Computed values

Formula, Symmetry, Case, Functional, Remark, Result
Si2C, I-4m2, "Ga substituting for Si (next to 4 C), 1 in 20", PBEsol+SOC, -, N(E) within ~0.4 eV of E_F 0.191 states/eV per atom
LaGaAl3, "I4mm, tetragonal", "(100) surface, slab thickness = 8.5 Å", WC, doubtful: it includes the strain energy of another functional's geometry, E_surf 1.0 J/m2
A15 Ta3Pt, -, "neutral tantalum monovacancy, Ta-rich environment, 32 atoms per supercell", SevenNet-l3i5 (machine-learned potential), -, ΔE_f 2.1 eV
RbMgCrBr6, P312, -, PBEsol+DMFT, -, largest long-lived d-shell local moment in the paramagnetic state 3.163 μB; highest instantaneous on-site magnetic moment of the d electrons 3.330 μB